With RPBE//rev-vdW-DF2, we obtain for the reaction SiH3CH3* → CH3* + SiH3* on Ru/Si-terminated CsCl-type RuSi(110) precovered with 8.2 CH3 per nm² (0.97 nm² cell) (remark: the surface itself rearranges; the layer rearranges into a higher form than its reference, and a lower one may exist; the saddle has no imaginary mode on a rigid slab; the saddle is mainly another motion than the bond's breaking) an activation barrier for the back reaction starting from separately adsorbed products of 0.98 eV.

With RPBE//rev-vdW-DF2, we obtain for the reaction SiH3Cl* → SiH2Cl* + H* on Si-terminated MnP-type RhSi(011) (axes b < a < c) precovered with 4.4 CH2CHCH2 per nm² (in-plane cell area 1.58 nm²) (remark: the layer rearranges into a higher form than its reference, and a lower one may exist; DFT didn't follow the whole path) an activation barrier for the back reaction starting from separately adsorbed products of 1.38 eV and a transition-state energy referenced to the vapor-phase reactant of 1.53 eV.

With rev-vdW-DF2, we obtain for the reaction O<sub>2</sub>* → 2 O* on Ru(10-15) precovered with 2.4 Me-amd per nm² (1.69 nm² cell, Me-amd: N,N'-dimethylacetamidinate) (remark: this method missed its lab check on clean surfaces' barriers) an activation barrier for the back reaction starting from separately adsorbed products of 3.50 eV.

With optB88-vdW//rev-vdW-DF2, we obtain for the reaction AlH(CH3)2* → Al(CH3)2* + H* on Al-terminated γ-TiAl(110) precovered with 4.4 N(CH3)2 per nm² (in-plane cell area 1.37 nm²) (remark: the same calculation in rev-vdW-DF2 missed its lab check on clean surfaces' barriers; the layer rearranges into a higher form than its reference, and a lower one may exist) an activation barrier for the back reaction starting from separately adsorbed products of 1.02 eV, a transition-state energy referenced to the vapor-phase reactant of -0.75 eV and a TS energy shift, covered minus clean surface, gas-referenced of 0.70 eV.

With r2SCAN+rVV10//rev-vdW-DF2, we obtain for SiH<sub>2</sub>I<sub>2</sub>(ads) → SiH<sub>2</sub>I(ads) + I(ads) on Si-terminated PtSi(011), axes b < a < c, at an Si precoverage of 15.8 nm⁻² (in-plane cell area 1.58 nm²) (remark: the same calculation in rev-vdW-DF2 missed its lab check on clean surfaces' barriers; the surface itself rearranges; the layer rearranges into a lower form than its reference; the search may have missed a lower arrangement of the layer) an activation barrier for the back reaction starting from separately adsorbed products of 1.51 eV.

Calculations on the decomposition of adsorbed MoOCl<sub>3</sub> to adsorbed MoOCl<sub>2</sub> and adsorbed Cl on silicon-terminated Mo<sub>3</sub>Si(110) with 17.7 preadsorbed silicon atoms per square nanometer (in-plane cell area 1.35 nm²) with r2SCAN+rVV10//rev-vdW-DF2 (remark: the same calculation in rev-vdW-DF2 missed its lab check on clean surfaces' barriers; the surface itself rearranges; the layer rearranges into a higher form than its reference, and a lower one may exist; the search may have missed a lower arrangement of the layer; only an estimate, as no saddle converged; the top lies below the separated reactants or products) yield an activation barrier for the back reaction starting from separately adsorbed products of 0.65 eV, a transition-state energy referenced to the vapor-phase reactant of -2.86 eV and a TS energy shift, covered minus clean surface, gas-referenced of 0.21 eV.

With r2SCAN+rVV10//rev-vdW-DF2, we obtain for the surface reaction HCOOH_ads → HCO_ads + OH_ads on Mo(321) with a Cl precoverage of 7.2 × 10¹⁴ atoms/cm² (in-plane cell area 1.11 nm²) (remark: the same calculation in rev-vdW-DF2 missed its lab check on clean surfaces' barriers) an activation barrier for the back reaction starting from separately adsorbed products of 2.09 eV and a TS energy shift, covered minus clean surface, gas-referenced of 0.93 eV.

Calculations on the surface reaction CH<sub>3</sub>CH<sub>2</sub>I_ads → CH<sub>3</sub>CHI_ads + H_ads on Rh(111) with 9.9 × 10¹⁴ cm⁻² of preadsorbed F (in-plane cell area 1.01 nm²) with rev-vdW-DF2 (remark: this method missed its lab check on clean surfaces' barriers; an adsorbed state may be short-lived) yield an activation barrier for the back reaction starting from separately adsorbed products of 0.53 eV.